HISS gives near-interfacial V_O in a stack of nitrided SiO2 on the polar basal planes of 4H-SiC (d = 2.0 Å into a-SiO2 from interface #1, 4H-SiC(0001) (Si face)/SiO2 (nitrided), site CN = 2 (Si)) (remark: one site in one model; shallow levels aren't counted; the carrier is trapped on other atoms nearby; its rebonding leaves an atom further out short of a bond) a stable charge state at the CBM of 4H-SiC of 0.00 e.